First-principles data

crystal & system & functional & remark & result \\
\hline
bare Ru(0001) & reaction Ru(EtCp)2 → C14H17Ru* + H* (by C-H scission; Ru(EtCp)2 = bis(ethylcyclopentadienyl)ruthenium) at a full inhibitor layer of trimethoxy(propyl)silane (bound by Si(nPr)(OMe)3 → SiC6H15O3* + ½ H2; 1.9 per nm²), 1.57 nm² cell, gas at 10 Pa & transition-state theory on optB88-vdW//r2SCAN+rVV10 & not checked against measurements; an unconfirmed saddle; assumes that the H is carried off; with estimated vibrations & log10 of the net rate per site in s⁻¹, ignoring competing reactions (150 °C) -13.1; log10 of the net rate per site in s⁻¹, ignoring competing reactions (250 °C) -11.0; log10 of the net rate per site in s⁻¹, ignoring competing reactions (350 °C) -9.4 \\
clean W(110) & reaction [CH2O]* + Mo(NtBu)2(NMe2)2 → NMe2* + [CH2O]Mo(NtBu)2(NMe2)* (Mo(NtBu)2(NMe2)2 = bis(tert-butylimido)bis(dimethylamido)molybdenum) at a full inhibitor layer of trimethoxy(propyl)silane (bound by Si(nPr)(OMe)3 → SiC5H13O2* + CH2O* + ½ H2; 2.0 per nm²), 1.48 nm² cell, gas at 10 Pa & transition-state theory on rev-vdW-DF2//r2SCAN+rVV10 & not checked against measurements; an unconfirmed saddle; the product can fall back, so it assumes a further step that takes 1 s; with estimated vibrations & log10 of the net rate per site in s⁻¹, ignoring competing reactions (150 °C) -34.9; log10 of the net rate per site in s⁻¹, ignoring competing reactions (250 °C) -32.0; log10 of the net rate per site in s⁻¹, ignoring competing reactions (350 °C) -30.0 \\
amorphous Ta2O5 with 4.7 OH per nm² & reaction [C2H3O2]* + MoCl5 → Cl* + [C2H3O2]MoCl4* at a full inhibitor layer of acetic acid (bound by AcOH + OH* → C2H3O2* + H2O; 3.9 per nm²), less one molecule per cell,, 1.27 nm² cell, gas at 10 Pa & transition-state theory on optB88-vdW//r2SCAN+rVV10 & not checked against measurements; a higher saddle may lie on the way; an unconfirmed saddle; in the adsorbed product the ligand only bridges to the surface; one patch of a glass that a learned potential made; other bonds change too; the product can fall back, so it assumes a further step that takes 1 s; the slab has a lower form; with estimated vibrations & log10 of the net rate per site in s⁻¹, ignoring competing reactions (250 °C) -2.1; log10 of the net rate per site in s⁻¹, ignoring competing reactions (400 °C) -2.0; log10 of the net rate per site in s⁻¹, ignoring competing reactions (550 °C) -3.9 \\
clean Cu(111) & reaction [C6H6N]* + CoCp2 → C5H5* + [C6H6N]Co(C5H5) (CoCp2 = bis(cyclopentadienyl)cobalt) at a full inhibitor layer of aniline (bound by aniline → C6H6N* + ½ H2; 5.4 per nm²), less one molecule per cell,, 1.48 nm² cell, gas at 10 Pa & transition-state theory on rev-vdW-DF2//r2SCAN+rVV10 & not checked against measurements; a lower path may exist; an inhibitor lifts off the surface, over an unknown barrier; from a constrained structure, not a true saddle; the final products' energy is unknown; with estimated vibrations & log10 of the net rate per site in s⁻¹, ignoring competing reactions (150 °C) -43.7; log10 of the net rate per site in s⁻¹, ignoring competing reactions (250 °C) -35.6; log10 of the net rate per site in s⁻¹, ignoring competing reactions (350 °C) -30.1 \\
Cu$_2$O(100) with 5.6 bridging OH/nm² (model of native copper oxide) & reaction HfCp(OMe)3 → Hf(C5H5)(OMe)2* + OMe* (with one of the surface's OH pulled off it and onto the Hf, so that the unit has no bond to the surface; HfCp(OMe)3 = (cyclopentadienyl)trimethoxohafnium), 1.43 nm² cell, gas at 10 Pa & transition-state theory on rev-vdW-DF2//r2SCAN+rVV10 & this method missed its lab check on sticking probabilities; a product has no bond to the surface, and might desorb; the product can fall back, so it assumes a further step that takes 1 s; with estimated vibrations & log10 of the net rate per site in s⁻¹, ignoring competing reactions (150 °C) -6.0; log10 of the net rate per site in s⁻¹, ignoring competing reactions (250 °C) -8.2; log10 of the net rate per site in s⁻¹, ignoring competing reactions (350 °C) -9.6; log10 of the net rate per site in s⁻¹, ignoring competing reactions (450 °C) -10.7 \\
a-Si$_3$N$_4$ with 4.3 NH$_2$/nm² and 4.3 NH/nm² & reaction [C5H7O2]* + MoCl5 → Cl* + [C5H7O2]MoCl4 at a full inhibitor layer of acetylacetone (enol) (bound by Hacac + NH2* → C5H7O2* + NH3; 3.4 per nm²), less one molecule per cell,, 1.16 nm² cell, gas at 10 Pa & transition-state theory on HSE06-D3(BJ)//r2SCAN+rVV10 & not checked against measurements; its edge-sharing tetrahedra may be unusually reactive; one patch of a glass that a learned potential made; the slab has a lower form; with estimated vibrations & log10 of the net rate per site in s⁻¹, ignoring competing reactions (250 °C) -22.1; log10 of the net rate per site in s⁻¹, ignoring competing reactions (400 °C) -17.7; log10 of the net rate per site in s⁻¹, ignoring competing reactions (550 °C) -14.8 \\
dried amorphous SiO2, with strained, exposed Si and 1.4 free OH per nm² & reaction O-H* + RuO4 → O-RuO3(OH)*, 1.45 nm² cell, gas at 10 Pa & transition-state theory on HSE06-D3(BJ)//r2SCAN+rVV10 & r2SCAN+rVV10 missed its lab check on sticking probabilities; its electronic state is in doubt; one patch of a glass that a learned potential made; the product can fall back, so it assumes a further step that takes 1 s; the slab has a lower form; with estimated vibrations & log10 of the net rate per site in s⁻¹, ignoring competing reactions (150 °C) -20.1; log10 of the net rate per site in s⁻¹, ignoring competing reactions (250 °C) -18.8; log10 of the net rate per site in s⁻¹, ignoring competing reactions (350 °C) -17.8; log10 of the net rate per site in s⁻¹, ignoring competing reactions (450 °C) -17.1 \\
a-WO$_3$ with 4.1 OH/nm² (W native oxide model) & reaction MoO2Br2 → MoO2Br* + Br*, 1.46 nm² cell, gas at 10 Pa & transition-state theory on HSE06-D3(BJ)//r2SCAN+rVV10 & r2SCAN+rVV10 missed its lab check on sticking probabilities; a lower path may exist; a structure isn't fully relaxed; one patch of a glass that a learned potential made; the product can fall back, so it assumes a further step that takes 1 s; the saddle may be that of another motion; with estimated vibrations & log10 of the net rate per site in s⁻¹, ignoring competing reactions (150 °C) -5.7; log10 of the net rate per site in s⁻¹, ignoring competing reactions (250 °C) -7.4; log10 of the net rate per site in s⁻¹, ignoring competing reactions (350 °C) -8.5; log10 of the net rate per site in s⁻¹, ignoring competing reactions (450 °C) -9.3 \\